Computed values

At the DFT (PBEsol) level, B1 Ga1 P2 [P3m1, no. 156] (remark: doubtful: the gap is so narrow that the bands may be inverted) shows an electron band mass of 0.32 m_0.